When Sc3HfZn8 in P3m1 is calculated with DFT (r2SCAN), the average atomic basin volume of scandium from Bader analysis is 12.3 Å3, the average atomic basin volume of hafnium from Bader analysis is 18.1 Å3 and the average atomic basin volume of zinc from Bader analysis is 17.7 Å3.